First-principles data

compound, space group, case, functional, result
monoclinic Ga₅Al₃N₈, Cm, +2% uniaxial strain along [001], DFT (PBEsol), calculated bandgap 2.52 eV
rhombohedral PbB₂SnO₆, R-3, -, DFT (PBEsol), formation energy from the elements -2.04 eV/atom